At the r2SCAN+SOC level, the PdNb8(001) surface (Fmmm) (20.6-Å-thick slab) (remark: doubtful: it includes the strain energy of another functional's geometry) shows an E_surf of 2.56 J/m². At the vdW-DF-cx level, the (11-20) surface of Cd2HgSSe2 (P3m1) (8.5 Å film) (remark: doubtful: it includes the strain energy of another functional's geometry) shows an E_surf of 0.38 J/m².